Calculated properties

Compound & Space group & Case & Functional & Result & expt. \\
\hline
Ni2Cu4Al & R3m & -0.8% biaxial strain in the (0001) plane & DFT-HSE06 & calculated bandgap energy 0.00 eV & - \\
In₉CuNi₅ & P31m, #157 & - & DFT-PBEsol & softest optical mode frequency at q = 0 (negative if unstable) 46.86 cm⁻¹ & - \\
wurtzite zinc(II) selenide & - & -2.25% uniaxial strain along [1-100] & evGW0@r²SCAN & calculated bandgap energy 2.68 eV & unstrained ZnSe (wurtzite, P63mc): band gap = 2.8 eV (0 K, direct) \\
WNb₂Hf₂C₅ & R3m, #160 & at 6 GPa & DFT-r2SCAN & a 3.171 Å; unit-cell edge length c 77.64 Å; mass density 11.59 g cm⁻³; nearest-neighbor distance averaged over all atoms 2.229 Å; minimum distance from Nb to its nearest neighbors 2.214 Å; longest Nb bond length in the first coordination shell 2.255 Å & - \\
C₁₀H₈Br₂F₂N₂Pd & P-1, #2 & at 0.5 GPa & DFT (LDA) & calculated min. direct gap 2.009 eV & - \\
SnCo₄U & F-43m, #216 & - & r²SCAN+SOC & density of states N(E) averaged over approximately EF ± 0.2 eV 1.079 states/eV per atom & - \\
Ga₂Au₂LaMg₂ & R-3m, #166 & - & SCAN+rVV10 & mean atomic volume 20.6 Å³ per atom & - \\
Cu₃Zr₅ & P4/mmm, #123 & - & DFT-PBEsol & calculated bandgap energy 0.00 eV & - \\
Sn₄S₃Te & Cmmm, #65 & at 2 GPa & DFT-r2SCAN & longest Te bond length in the first coordination shell 3.051 Å; relative change in volume ΔV/V0 -3.567 % & - \\
Cd₅SSeTe₃ & Cm, #8 & +4.5% biaxial strain in the (001) plane & DFT-HSE06 & calculated bandgap energy 1.23 eV & - \\
CuNiCl₆ & R-3, #148 & - & SCAN+rVV10 & density of states N(E) averaged over approximately EF ± 0.2 eV 0.927 states/eV per atom & - \\
NbCs₃O₈ & I-42m, #121 & - & DFT-HSE06 & calculated bandgap energy 4.64 eV & - \\
Ga₂In₃As₅ & C2, #5 & +2.4% biaxial strain in the (100) plane & r²SCANh & calculated min. direct gap 0.484 eV & - \\
cadmium tin nitride & I4₁/amd, #141 & - & DFT-PBEsol & bulk modulus 152 GPa & - \\
VMo₂Se₆ & C2/m, #12 & - & r²SCAN+rVV10 & calculated bandgap energy 0.00 eV & - \\
AlInRh₂Fe₂Ti₂ & P-4m2, #115 & - & DFT-PBEsol & softest optical mode frequency at q = 0 (negative if unstable) 133.3 cm⁻¹ & - \\